Simulation summary

O7 Sn2 Zn3 [Cmc2₁, no. 36] | phonons at Γ and the response to a field (r²SCAN) | effective polar-optical-phonon (POP) energy: 44 meV